First-principles data

Calculations on an interstitial K atom in amorphous hydrogenated silicon carbonitride, a-SiCN:H, containing 21 at.% H (charge state q = +1, lowest-energy site per supercell, averaged over supercells) with r2SCAN meta-GGA (remark: this method missed its lab check; the glass is a bond-switching model; the guest binds to a flaw of the glass in some cells) yield a distance from K to its nearest atom of 2.58 Å.
Calculations on an added K atom in a-Zr2Al2O7 (charge state q = +1, lowest-energy site per supercell, averaged over supercells) with r2SCAN meta-GGA (remark: this method missed its lab check; a learned potential made the glass) yield a distance from K to its nearest atom of 2.46 Å.